DFT results

When YMnFeO5 (Pbam) is calculated with r²SCAN+U and HSE06, the highest polar longitudinal frequency is 780 cm-1. We ran r²SCAN+rVV10 on monoclinic Ba2BiInO (No. 11) (300 K) and found that its frequency below which heat is carried (50%) is 31 cm-1 and its frequency below which heat is carried (90%) is 83 cm-1. When cubic AgF6P (No. 225) is calculated with r2SCAN, the energy of formation is -2.42 eV/atom. We ran r²SCAN+U on 12R-Cs2F6FeNa and found that its rms displacement at 298 K (F, c) is 0.133 Å and its rms displacement at 298 K (F, perpendicular to c) is 0.133 Å. We ran r²SCAN + SOC on holes in KNbF6 (P42/mcm) (remark: The holes are so heavy that they may hop rather than move in bands, which the calculation assumes) and found that its Seebeck coefficient at 600 K (doping 1e+18 per cm³) is 876 μV/K, its Seebeck coefficient at 600 K (doping 1e+19 per cm³) is 677 μV/K, its Seebeck coefficient at 600 K (doping 1e+20 per cm³) is 479 μV/K and its Seebeck coefficient at 600 K (doping 1e+21 per cm³) is 283 μV/K. We ran r²SCAN + SOC on Ag2GeO3 (Cmc21) (remark: The undoped crystal's own electrons and holes change the coefficient by 10 μV/K or more up to 10¹⁸ per cm³ at 300 K, up to 10²⁰ at 600 K and up to 10²⁰ at 900 K, and the second set's often at heavier doping and lower temperature too. Those values, of which some even have their sign reversed, hang on the gap, and on giving electrons and holes the same relaxation time. r2SCAN usually makes a gap too narrow. HSE06 gives these bands a gap of 1.18 eV) and found that its undoped conductivity over relaxation time (a, 300 K) is 0.023 ×10¹⁸ per Ω m s, its undoped conductivity over relaxation time (a, 600 K) is 0.58 ×10¹⁸ per Ω m s, its undoped conductivity over relaxation time (a, 900 K) is 2.1 ×10¹⁸ per Ω m s, its undoped conductivity over relaxation time (b, 300 K) is 0.026 ×10¹⁸ per Ω m s, its undoped conductivity over relaxation time (b, 600 K) is 0.71 ×10¹⁸ per Ω m s and its undoped conductivity over relaxation time (b, 900 K) is 2.7 ×10¹⁸ per Ω m s. When rhombohedral CdN3O6Tl (No. 146) is calculated with r2SCAN, the mean phonon frequency (Tl) is 37 cm-1, the mean phonon frequency (Cd) is 114 cm-1, the mean phonon frequency (N) is 709 cm-1 and the mean phonon frequency (O) is 422 cm-1. We ran HSE06 on rhombohedral O24P6Ta3W (No. 146) and found that its electronic permittivity is 3.16, its refractive index is 1.78, its birefringence is 0.022, its reflectance below the gap is 0.078 and its electronic polarisability is 48.6 Å³ per formula unit. When triclinic S8V7 (No. 2) (600 K) is calculated with r2SCAN, the frequency below which heat is carried (50%) is 77 cm-1 and the frequency below which heat is carried (90%) is 145 cm-1. We ran HSE06 + SOC on holes in Ag2SnTeSe2 (Cmc21) and found that its Seebeck coefficient at 300 K (doping 1e+18 per cm³) is 444 μV/K, its Seebeck coefficient at 300 K (doping 1e+19 per cm³) is 259 μV/K, its Seebeck coefficient at 300 K (doping 1e+20 per cm³) is 117 μV/K and its Seebeck coefficient at 300 K (doping 1e+21 per cm³) is 41 μV/K. When monoclinic Ag2HgSSnTe3 (No. 8) is calculated with r²SCAN + SOC (remark: The undoped crystal's own electrons and holes change the coefficient by 10 μV/K or more up to 10¹⁸ per cm³ at 300 K, up to 10¹⁹ at 600 K and up to 10²⁰ at 900 K, and the second set's often at heavier doping and lower temperature too. Those values, of which some even have their sign reversed, hang on the gap, and on giving electrons and holes the same relaxation time. r2SCAN usually makes a gap too narrow. HSE06 gives these bands a gap of 0.43 eV), the undoped Seebeck coefficient with scattering by density of states (300 K) is -248 μV/K, the undoped Seebeck coefficient with scattering by density of states (600 K) is -149 μV/K and the undoped Seebeck coefficient with scattering by density of states (900 K) is -120 μV/K. We ran r²SCAN + SOC on n-type carriers in sulvanite-type Cu3S4Ta (No. 215) and found that its Seebeck coefficient at 600 K (doping 1e+18 per cm³) is -719 μV/K, its Seebeck coefficient at 600 K (doping 1e+19 per cm³) is -520 μV/K, its Seebeck coefficient at 600 K (doping 1e+20 per cm³) is -323 μV/K and its Seebeck coefficient at 600 K (doping 1e+21 per cm³) is -133 μV/K.